Crystal; Space group; Case; Theory; Remark; Isotropic ¹⁷⁷Hf hyperfine coupling a [MHz]; Axial ¹⁷⁷Hf hyperfine coupling b (A∥ = a + 2b) [MHz]
monoclinic HfO₂; P2₁/c; Se_O center, charge +1, spin 1/2, on the O site with 3 Hf at a mean 2.08 Å, about C1 symmetry, nucleus: Hf with 6 O at 2.04 to 2.27 Å and 1 Se at 2.52 Å, 2.52 Å from the atom with the most spin; r2SCAN on HSE06 geometries; "this charge is never the stable one; the isotropic part lacks core polarization"; 26.0; 4.93